r2SCAN with spin–orbit coupling run on monoclinic Sn3GeO5 (space group P21) finished: undoped Seebeck coefficient (best conducting, 900 K) = -95 μV/K
HSE06 with spin–orbit coupling run on SrWON2 (space group P1) finished: undoped Seebeck coefficient (best conducting, 600 K) = -462 μV/K, undoped Seebeck coefficient (second, 600 K) = -904 μV/K, undoped Seebeck coefficient (third, 600 K) = 1236 μV/K
r2SCAN with spin–orbit coupling run on tetragonal LaAuSb2 (space group P4/nmm) (remark: The undoped crystal's own electrons and holes change the coefficient by 10 μV/K or more up to 10²¹ per cm³ at 300 K, up to 10²¹ at 600 K and up to 10²¹ at 900 K, and the second set's often at heavier doping and lower temperature too. Those values, of which some even have their sign reversed, hang on the overlap, and on giving electrons and holes the same relaxation time. r2SCAN can close a real gap. HSE06 gives these bands no gap) finished: undoped Seebeck coefficient (a, 300 K) = -13 μV/K, undoped Seebeck coefficient (a, 600 K) = -23 μV/K
r2SCAN with spin–orbit coupling run on monoclinic Sr2AlSiP (space group P21/m) (remark: The undoped crystal's own electrons and holes change the coefficient by 10 μV/K or more up to 10¹⁸ per cm³ at 600 K and up to 10¹⁹ at 900 K, and the second set's often at heavier doping and lower temperature too. Those values hang on the gap, and on giving electrons and holes the same relaxation time. r2SCAN usually makes a gap too narrow. HSE06 gives these bands a gap of 0.73 eV) finished: undoped Seebeck coefficient (third, 300 K) = -18 μV/K
r2SCAN with spin–orbit coupling run on orthorhombic ZnBeTe2 (space group Pmn21) finished: undoped Seebeck coefficient (a, 900 K) = 170 μV/K, undoped Seebeck coefficient (b, 900 K) = -634 μV/K, undoped Seebeck coefficient (c, 900 K) = 258 μV/K
HSE06 with spin–orbit coupling run on orthorhombic MnAlSi (space group Pnma) finished: undoped Seebeck coefficient (b, 900 K) = -419 μV/K, undoped Seebeck coefficient (c, 900 K) = -936 μV/K
r2SCAN with spin–orbit coupling run on rhombohedral Ge4As2Te7 (space group R-3m) (remark: The undoped crystal's own electrons and holes change the coefficient by 10 μV/K or more up to 10¹⁸ per cm³ at 300 K, up to 10¹⁹ at 600 K and up to 10²⁰ at 900 K, and the second set's often at heavier doping and lower temperature too. Those values hang on the gap, and on giving electrons and holes the same relaxation time. r2SCAN can close a real gap) finished: undoped Seebeck coefficient (300 K) = 50 μV/K, undoped Seebeck coefficient (600 K) = 84 μV/K, undoped Seebeck coefficient (900 K) = 61 μV/K
HSE06 with spin–orbit coupling run on hexagonal Sr6GaN5 (space group P63/mcm) finished: undoped Seebeck coefficient (600 K) = -897 μV/K
HSE06 with spin–orbit coupling run on Cu2ZrTeSeS (space group C2/m) finished: undoped Seebeck coefficient (third, 300 K) = -750 μV/K
HSE06 with spin–orbit coupling run on Ba2YInSe5 (space group Cmc21) finished: undoped Seebeck coefficient (a, 900 K) = -939 μV/K, undoped Seebeck coefficient (b, 900 K) = -68 μV/K, undoped Seebeck coefficient (c, 900 K) = -843 μV/K
r2SCAN with spin–orbit coupling run on hexagonal ZnO (zinc(II) oxide) (space group P63mc) (remark: The undoped crystal's own electrons and holes change the coefficient by 10 μV/K or more up to 10¹⁸ per cm³ at 900 K, and the second set's often at heavier doping and lower temperature too. Those values hang on the gap, and on giving electrons and holes the same relaxation time. r2SCAN usually makes a gap too narrow. HSE06 gives these bands a gap of 2.45 eV) finished: undoped Seebeck coefficient (a, 600 K) = -784 μV/K, undoped Seebeck coefficient (c, 600 K) = -823 μV/K
r2SCAN with spin–orbit coupling run on Ru2Ge3 (space group Pbcn) (remark: The undoped crystal's own electrons and holes change the coefficient by 10 μV/K or more up to 10¹⁸ per cm³ at 600 K and up to 10¹⁹ at 900 K, and the second set's often at heavier doping and lower temperature too. Those values hang on the gap, and on giving electrons and holes the same relaxation time. In the DFT code and without spin-orbit coupling, HSE06 gives these bands a gap of 0.87 eV) finished: undoped Seebeck coefficient (c, 900 K) = -28 μV/K
HSE06 with spin–orbit coupling run on monoclinic MoO2Br2 (molybdenum dibromide dioxide) (space group Cc) finished: undoped Seebeck coefficient (900 K) = -10 μV/K
r2SCAN with spin–orbit coupling run on delta-Sb2Te (remark: The undoped crystal's own electrons and holes change the coefficient by 10 μV/K or more up to 10¹⁹ per cm³ at 300 K, up to 10²⁰ at 600 K and up to 10²⁰ at 900 K, and the second set's often at heavier doping and lower temperature too. Those values, of which some even have their sign reversed, hang on the gap, and on giving electrons and holes the same relaxation time. r2SCAN can close a real gap) finished: undoped Seebeck coefficient (300 K) = 32 μV/K, undoped Seebeck coefficient (600 K) = 5 μV/K, undoped Seebeck coefficient (900 K) = -17 μV/K
r2SCAN with spin–orbit coupling run on Ag2SnF6 (space group P42/mnm) (remark: The undoped crystal's own electrons and holes change the coefficient by 10 μV/K or more up to 10¹⁸ per cm³ at 900 K, and the second set's often at heavier doping and lower temperature too. Those values hang on the gap, and on giving electrons and holes the same relaxation time. r2SCAN usually makes a gap too narrow. HSE06 gives these bands a gap of 3.17 eV; The holes are so heavy that they may hop rather than move in bands, which the calculation assumes) finished: undoped Seebeck coefficient (900 K) = -855 μV/K
HSE06 with spin–orbit coupling run on tetragonal ZrSiTe (zirconium silicon telluride) (space group P4/nmm) finished: undoped Seebeck coefficient (900 K) = -9 μV/K
HSE06 with spin–orbit coupling run on FeAl3 (space group P42/mnm) finished: undoped Seebeck coefficient (300 K) = 367 μV/K, undoped Seebeck coefficient (600 K) = 251 μV/K, undoped Seebeck coefficient (900 K) = 196 μV/K
r2SCAN with spin–orbit coupling run on BaLaCuS3 (space group Pnma) (remark: The undoped crystal's own electrons and holes change the coefficient by 10 μV/K or more up to 10¹⁸ per cm³ at 900 K, and the second set's often at heavier doping and lower temperature too. Those values hang on the gap, and on giving electrons and holes the same relaxation time. r2SCAN usually makes a gap too narrow) finished: undoped Seebeck coefficient (a, 600 K) = -865 μV/K, undoped Seebeck coefficient (b, 600 K) = -721 μV/K, undoped Seebeck coefficient (c, 600 K) = -614 μV/K
HSE06 with spin–orbit coupling run on orthorhombic SrYCuTe3 (space group Cmcm) finished: undoped Seebeck coefficient (600 K) = 11 μV/K, undoped Seebeck coefficient (900 K) = -15 μV/K
HSE06 with spin–orbit coupling run on MgNb2O4 (space group Pbcm) finished: undoped Seebeck coefficient (900 K) = 319 μV/K
r2SCAN with spin–orbit coupling run on monoclinic Sr2Zn2As3 (space group C2/m) (remark: The undoped crystal's own electrons and holes change the coefficient by 10 μV/K or more up to 10¹⁹ per cm³ at 600 K and up to 10¹⁹ at 900 K, and the second set's often at heavier doping and lower temperature too. Those values hang on the gap, and on giving electrons and holes the same relaxation time. r2SCAN usually makes a gap too narrow. HSE06 gives these bands a gap of 0.65 eV) finished: undoped Seebeck coefficient (best conducting, 300 K) = 25 μV/K
r2SCAN with spin–orbit coupling run on hexagonal Y3CuSiS7 (space group P63) finished: undoped Seebeck coefficient (900 K) = -786 μV/K
r2SCAN with spin–orbit coupling run on tetragonal BaPt2S3 (space group P41212) (remark: The undoped crystal's own electrons and holes change the coefficient by 10 μV/K or more up to 10¹⁸ per cm³ at 900 K, and the second set's often at heavier doping and lower temperature too. Those values hang on the gap, and on giving electrons and holes the same relaxation time. r2SCAN usually makes a gap too narrow) finished: undoped Seebeck coefficient (a, 900 K) = -41 μV/K
HSE06 with spin–orbit coupling run on monoclinic BiRe2O6 (space group C2/c) finished: undoped Seebeck coefficient (300 K) = -13 μV/K